First-principles data

Q: What does optB88-vdW//rev-vdW-DF2 give for Al(CH$_{3}$)$_{2}$_ads + MoCl$_{5}$_ads → Al(CH$_{3}$)$_{2}$Cl_ads + MoCl$_{4}$_ads over Mo(111) (remark: the same calculation in rev-vdW-DF2 missed its lab check; a lower minimum lies just before the saddle; no saddle was found on the path; further bonds break past the saddle; the top lies below the separated reactants or products)?
A: The energy barrier of the proposed pathway from the isolated adsorbed reactants is -0.14 eV.